Task: estimate the r2SCAN+rVV10 with HSE06 band edges result for a film of Fd-3m LaMg2(110) on I-43d Bi4Si3O12(110) (remark: this method failed a lab check: a barrier's change between two metals on one substrate).
Answer: hole injection barrier 3.30 eV

Task: estimate the r2SCAN with HSE06 band edges result for Ru3Sb in contact with ZrO2 (remark: a learned potential made the glass; doubtful).
Answer: hole injection barrier 3.444 eV

Task: estimate the r2SCAN with HSE06 band edges result for largely disordered NiTa in contact with Al2O3, with 2 interfacial O atoms per nm² (remark: a learned potential made the glass; doubtful).
Answer: hole injection barrier 4.323 eV

Task: estimate the r2SCAN with HSE06 band edges result for largely disordered HfIr in contact with Al2O3, with 2 interfacial O atoms per nm² (remark: a learned potential made the glass; doubtful).
Answer: hole injection barrier 4.413 eV

Task: estimate the r2SCAN with HSE06 band edges result for crystalline Ta3Ru in contact with HfSiO4, with 7 interfacial O atoms per nm² (remark: a learned potential made the glass; doubtful).
Answer: hole injection barrier 4.074 eV

Q: What does r2SCAN with HSE06 band edges give for crystalline VN in contact with HfSiO4 (remark: a learned potential made the glass; doubtful)?
A: The hole injection barrier is 4.524 eV.

Q: What does r2SCAN with HSE06 band edges give for crystalline Pt3W on amorphous Al2O3 with 7 O/nm² between them (remark: a learned potential made the glass; doubtful)?
A: The hole injection barrier is 2.078 eV.

Task: estimate the r2SCAN with hybrid band edges result for GaN covered by Ba2La2O5 (remark: a learned potential made the glass).
Answer: valence band discontinuity (hole barrier) -0.126 eV

Q: What does r2SCAN with HSE06 band edges give for Be3Co on amorphous ZrO2 (remark: a learned potential made the glass; doubtful)?
A: The hole injection barrier is 4.177 eV.

Q: What does r2SCAN with HSE06 band edges give for crystalline HfN on amorphous HfO2 (remark: a learned potential made the glass; doubtful)?
A: The hole injection barrier is 2.912 eV.

Q: What does r2SCAN+rVV10 with HSE06 band edges give for the Mg(0001)/1L-BiOI junction (remark: this method failed a lab check: a barrier's change between two contacts, against spectra)?
A: The hole injection barrier is 2.606 eV.

Task: estimate the r2SCAN with HSE06 band edges result for largely disordered Pb on amorphous ZrO2 (remark: a learned potential made the glass; doubtful).
Answer: hole injection barrier 3.89 eV

Q: What does r2SCAN with HSE06 band edges give for crystalline Ir3W on amorphous HfO2 (remark: a learned potential made the glass; doubtful)?
A: The hole injection barrier is 3.29 eV.

Task: estimate the r2SCAN with HSE06 band edges result for crystalline Pt3Ta on amorphous ZrO2 with 7 O/nm² between them (remark: a learned potential made the glass; doubtful).
Answer: hole injection barrier 2.421 eV

Q: What does r2SCAN with HSE06 band edges give for Tc3Ru in contact with Al2O3 (remark: a learned potential made the glass; doubtful)?
A: The hole injection barrier is 4.264 eV.

Task: estimate the r2SCAN with hybrid band edges result for GaN covered by Ta0.9Pr0.1O2.4 (remark: a learned potential made the glass; 4f levels left out).
Answer: valence band discontinuity (hole barrier) 1.084 eV